Simulation summary

Crystal, Case, Functional, Remark, Result
the reaction AlH(hfac)* → AlH* + hfac* on Ir(111), hfac: hexafluoroacetylacetonate, harmonic transition-state theory on RPBE//rev-vdW-DF2, a bond is so stretched that an adsorbate may be little more than its pieces, log10 kf(200 °C) in s⁻¹ -5.8; log10 kf(300 °C) in s⁻¹ -2.5; log10 kf(400 °C) in s⁻¹ -0.3
the reaction Mo(CO)3* → Mo(CO)2* + CO* on Mo(111), -, harmonic transition-state theory on optB88-vdW//rev-vdW-DF2, the same calculation in rev-vdW-DF2 missed its lab check on barriers, "log10 kf(200 °C) in s⁻¹ 8.3; log10 kf(300 °C) in s⁻¹ 8.7; log10 kf(400 °C) in s⁻¹ 9.0; log10(k_rev/s⁻¹) at 300 °C, per site at unit coverages 11.0"
reaction C6H6* → CHCHCHCHCHCH* on Co(0001), -, harmonic transition-state theory on rev-vdW-DF2, this method missed its lab check on barriers, log10 kf(200 °C) in s⁻¹ 2.9; log10 kf(300 °C) in s⁻¹ 4.6; log10 kf(400 °C) in s⁻¹ 5.7; log10 of the reverse rate constant in s⁻¹ at 300 °C 9.6; base-10 logarithm of the reactive sticking coefficient at 300 °C 0.0
cleavage of a bond to Cl in SiCl3N(C(CH3)(NCH3))(CH3)* forming SiCl2N(C(CH3)(NCH3))(CH3)* and Cl* on δ-Ni2Si(100) with Ni termination (lattice constants b < a < c), -, harmonic transition-state theory on rev-vdW-DF2, "this method missed its lab check on barriers; a lower, chelated state may have been missed; DFT didn't follow the whole path", log10 kf(200 °C) in s⁻¹ 8.4; log10 kf(300 °C) in s⁻¹ 8.9; log10 kf(400 °C) in s⁻¹ 9.3
reaction AlH2(hfac)* → AlH(hfac)* + H* on Ru(0001), hfac: hexafluoroacetylacetonate, harmonic transition-state theory on RPBE//rev-vdW-DF2, -, "log10 kf(200 °C) in s⁻¹ 12.8; log10 kf(300 °C) in s⁻¹ 12.8; log10 kf(400 °C) in s⁻¹ 12.8; log10(k_rev/s⁻¹) at 300 °C, per site at unit coverages 11.3; base-10 logarithm of the reactive sticking coefficient at 300 °C 0.0"
dissociation of adsorbed WOCl into WO* and Cl* on Si-terminated t-WSi2(112) (tetragonal), -, harmonic transition-state theory on r2SCAN+rVV10//rev-vdW-DF2, the same calculation in rev-vdW-DF2 missed its lab check on barriers, "log10 kf(200 °C) in s⁻¹ 6.0; log10 kf(300 °C) in s⁻¹ 7.1; log10 kf(400 °C) in s⁻¹ 7.9; log10(k_rev/s⁻¹) at 300 °C, per site at unit coverages 8.3"
dissociation of adsorbed SiHF2 into SiF2* and H* on Si-terminated t-MoSi2(112) (tetragonal), -, harmonic transition-state theory on optB88-vdW//rev-vdW-DF2, "the same calculation in rev-vdW-DF2 missed its lab check on barriers; no saddle, as the path falls straight to the products", "log10 kf(200 °C) in s⁻¹ 7.5; log10 kf(300 °C) in s⁻¹ 8.3; log10 kf(400 °C) in s⁻¹ 8.8; log10(k_rev/s⁻¹) at 300 °C, per site at unit coverages 7.6"
CCHCHCO* → CHCHC* + CO* on Rh(211), -, harmonic transition-state theory on rev-vdW-DF2, this method missed its lab check on barriers, "log10 kf(200 °C) in s⁻¹ 11.3; log10 kf(300 °C) in s⁻¹ 11.8; log10 kf(400 °C) in s⁻¹ 12.1; log10(k_rev/s⁻¹) at 300 °C, per site at unit coverages 1.7"
CH3CCH2(ads) → CH2CCH2(ads) + H(ads) on IrAl(110) with mixed Al/Ir termination, -, harmonic transition-state theory on RPBE//rev-vdW-DF2, -, "log10 kf(200 °C) in s⁻¹ 4.3; log10 kf(300 °C) in s⁻¹ 5.8; log10 kf(400 °C) in s⁻¹ 6.8; log10(k_rev/s⁻¹) at 300 °C, per site at unit coverages 6.0"
Co(CO)(NO)* dissociation into Co(CO)* and NO* on the Co/Si-terminated CoSi2(110) surface, -, harmonic transition-state theory on optB88-vdW//rev-vdW-DF2, the same calculation in rev-vdW-DF2 missed its lab check on barriers, "log10 kf(200 °C) in s⁻¹ 11.4; log10 kf(300 °C) in s⁻¹ 11.6; log10 kf(400 °C) in s⁻¹ 11.8; log10(k_rev/s⁻¹) at 300 °C, per site at unit coverages 3.7"
Al(C2H5)Cl2* dissociation into AlCl2* and C2H5* on the Al/Rh-terminated RhAl(110) surface, -, harmonic transition-state theory on optB88-vdW//rev-vdW-DF2, the same calculation in rev-vdW-DF2 missed its lab check on barriers, "log10 kf(200 °C) in s⁻¹ 7.9; log10 kf(300 °C) in s⁻¹ 8.6; log10 kf(400 °C) in s⁻¹ 9.0; log10(k_rev/s⁻¹) at 300 °C, per site at unit coverages 9.5; base-10 logarithm of the reactive sticking coefficient at 300 °C 0.0"
reaction Ti(N(CH3)2)3* → Ti(N(CH3)2)2* + N(CH3)2* on Al-terminated γ-TiAl(110), -, harmonic transition-state theory on r2SCAN+rVV10//rev-vdW-DF2, the same calculation in rev-vdW-DF2 missed its lab check on barriers; the energy of spin polarization is rev-vdW-DF2's; the program warned about an electronic state; the slab's lower magnetic state isn't used, "log10 kf(200 °C) in s⁻¹ 1.1; log10 kf(300 °C) in s⁻¹ 3.1; log10 kf(400 °C) in s⁻¹ 4.6; log10(k_rev/s⁻¹) at 300 °C, per site at unit coverages 3.1"
CO* dissociation to C* and O* on the N/Ti termination of TiN(100), -, harmonic transition-state theory on rev-vdW-DF2, this method missed its lab check on barriers, "log10 kf(200 °C) in s⁻¹ -5.4; log10 kf(300 °C) in s⁻¹ -2.5; log10 kf(400 °C) in s⁻¹ -0.4; log10(k_rev/s⁻¹) at 300 °C, per site at unit coverages 4.1; base-10 logarithm of the reactive sticking coefficient at 300 °C -10.8"
the reaction N2H4* → 2 NH2* on N-terminated ε-TaN(10-11), -, harmonic transition-state theory on r2SCAN+rVV10//rev-vdW-DF2, the same calculation in rev-vdW-DF2 missed its lab check on barriers, "log10 kf(200 °C) in s⁻¹ 10.5; log10 kf(300 °C) in s⁻¹ 11.0; log10 kf(400 °C) in s⁻¹ 11.4; log10(k_rev/s⁻¹) at 300 °C, per site at unit coverages -24.9; base-10 logarithm of the reactive sticking coefficient at 300 °C 0.0"
Co(PF3)_ads → Co_ads + PF3_ads on Co/Si-terminated CoSi(100), -, harmonic transition-state theory on RPBE//rev-vdW-DF2, -, "log10 kf(200 °C) in s⁻¹ 9.8; log10 kf(300 °C) in s⁻¹ 10.3; log10 kf(400 °C) in s⁻¹ 10.7; log10(k_rev/s⁻¹) at 300 °C, per site at unit coverages 9.6"
AlCl2I(a) → AlCl2(a) + I(a) on the Al-terminated (110) face of Al3Ta, -, harmonic transition-state theory on optB88-vdW//rev-vdW-DF2, the same calculation in rev-vdW-DF2 missed its lab check on barriers, "log10 kf(200 °C) in s⁻¹ 8.4; log10 kf(300 °C) in s⁻¹ 9.2; log10 kf(400 °C) in s⁻¹ 9.8; log10(k_rev/s⁻¹) at 300 °C, per site at unit coverages 11.5; base-10 logarithm of the reactive sticking coefficient at 300 °C 0.0"
step in which surface-bound Al(N(CH3)2)2 and ScI3 react to leave Al(N(CH3)2)2I and ScI2 bound to the (111) face of Al3Sc terminated by aluminum and scandium, -, harmonic transition-state theory on optB88-vdW//rev-vdW-DF2, the same calculation in rev-vdW-DF2 missed its lab check on barriers, "log10 k_fwd (s⁻¹ per site, unit coverages) at 200 °C 1.5; log10 k_fwd (s⁻¹ per site, unit coverages) at 300 °C 3.3; log10 k_fwd (s⁻¹ per site, unit coverages) at 400 °C 4.5; log10(k_rev/s⁻¹) at 300 °C, per site at unit coverages 12.3"
elementary step C2H5* → CH3* + CH2* on θ-CuAl2(001) with Al termination, -, harmonic transition-state theory on rev-vdW-DF2, this method missed its lab check on barriers, "log10 kf(200 °C) in s⁻¹ -4.3; log10 kf(300 °C) in s⁻¹ -1.3; log10 kf(400 °C) in s⁻¹ 0.9; log10(k_rev/s⁻¹) at 300 °C, per site at unit coverages -5.9"
Al(acac)* → Al* + acac* on the Cu(111) surface, acac: acetylacetonate, harmonic transition-state theory on RPBE//rev-vdW-DF2, -, "log10 kf(200 °C) in s⁻¹ -17.5; log10 kf(300 °C) in s⁻¹ -12.2; log10 kf(400 °C) in s⁻¹ -8.4; log10(k_rev/s⁻¹) at 300 °C, per site at unit coverages 11.9"
CH2CCCHCHC(ads) → CHCCCHCHC(ads) + H(ads) on NiSi(111) with mixed Ni/Si termination, -, harmonic transition-state theory on rev-vdW-DF2, this method missed its lab check on barriers, "log10 kf(200 °C) in s⁻¹ -1.1; log10 kf(300 °C) in s⁻¹ 1.4; log10 kf(400 °C) in s⁻¹ 3.2; log10(k_rev/s⁻¹) at 300 °C, per site at unit coverages 1.3"
the reaction Ni(tmeda)(C2H4)Cl* → Ni(tmeda)Cl* + C2H4* on Al/Ni-terminated NiAl(110), tmeda: tetramethylethylenediamine, harmonic transition-state theory on RPBE//rev-vdW-DF2, "a bond is so stretched that an adsorbate may be little more than its pieces; only an estimate, as no saddle converged", log10 kf(200 °C) in s⁻¹ 13.0; log10 kf(300 °C) in s⁻¹ 13.1; log10 kf(400 °C) in s⁻¹ 13.1
reaction Al(Me-amd)Cl2* → AlCl2* + Me-amd* on Al-terminated RuAl(100), "Me-amd: N,N'-dimethylacetamidinate", harmonic transition-state theory on rev-vdW-DF2, this method missed its lab check on barriers, "log10 kf(200 °C) in s⁻¹ -1.4; log10 kf(300 °C) in s⁻¹ 1.3; log10 kf(400 °C) in s⁻¹ 3.2; log10(k_rev/s⁻¹) at 300 °C, per site at unit coverages 4.0; base-10 logarithm of the reactive sticking coefficient at 300 °C 0.0"
splitting of surface-bound SiI2OC(CH3)(CHC(CH3)(O)) into surface-bound acac and SiI2 fragments on the RuSi(110) slab (structure type CsCl) terminated by Ru and Si, acac: acetylacetonate, harmonic transition-state theory on r2SCAN+rVV10//rev-vdW-DF2, the same calculation in rev-vdW-DF2 missed its lab check on barriers, "log10 kf(200 °C) in s⁻¹ -0.8; log10 kf(300 °C) in s⁻¹ 1.5; log10 kf(400 °C) in s⁻¹ 3.1; log10(k_rev/s⁻¹) at 300 °C, per site at unit coverages 9.6"
the reaction SiH2F* → SiH2* + F* on Si-terminated NbSi2(10-12), -, harmonic transition-state theory on RPBE//rev-vdW-DF2, the surface itself rearranges, "log10 kf(200 °C) in s⁻¹ 8.2; log10 kf(300 °C) in s⁻¹ 8.9; log10 kf(400 °C) in s⁻¹ 9.4; log10(k_rev/s⁻¹) at 300 °C, per site at unit coverages 8.2"
decomposition of Ti(N(CH3)2)4* to Ti(N(CH3)2)3* and N(CH3)2* on the aluminum-terminated (110) surface of Al3Ti, -, harmonic transition-state theory on RPBE//rev-vdW-DF2, "the barrier may be too low, as DFT didn't follow the whole path; the reactant is unbound in this method, so this means little", log10 kf(200 °C) in s⁻¹ 10.3; log10 kf(300 °C) in s⁻¹ 10.9; log10 kf(400 °C) in s⁻¹ 11.3
the reaction CH3NH2* → CH3* + NH2* on Si-terminated C54-TiSi2(111), -, harmonic transition-state theory on RPBE//rev-vdW-DF2, -, "log10 kf(200 °C) in s⁻¹ -3.9; log10 kf(300 °C) in s⁻¹ -0.8; log10 kf(400 °C) in s⁻¹ 1.3; log10(k_rev/s⁻¹) at 300 °C, per site at unit coverages -7.1; base-10 logarithm of the reactive sticking coefficient at 300 °C -16.5"
the reaction N2H4* + Cl* → NH2NH* + HCl* on Hf/N-terminated HfN(100), -, harmonic transition-state theory on rev-vdW-DF2, "this method missed its lab check on barriers; the program warned about an electronic state; freeing the products takes more than this barrier; probably too high; only an estimate, as no saddle converged; a reactant or product has no intact minimum", "log10 k_fwd (s⁻¹ per site, unit coverages) at 200 °C -2.2; log10 k_fwd (s⁻¹ per site, unit coverages) at 300 °C 0.7; log10 k_fwd (s⁻¹ per site, unit coverages) at 400 °C 2.8"
surface reaction CH3NCH2_ads → CH3NCH_ads + H_ads on single-crystal W(110), -, harmonic transition-state theory on r2SCAN+rVV10//rev-vdW-DF2, the same calculation in rev-vdW-DF2 missed its lab check on barriers, "log10 kf(200 °C) in s⁻¹ 11.1; log10 kf(300 °C) in s⁻¹ 11.5; log10 kf(400 °C) in s⁻¹ 11.8; log10(k_rev/s⁻¹) at 300 °C, per site at unit coverages 2.6; base-10 logarithm of the reactive sticking coefficient at 300 °C 0.0"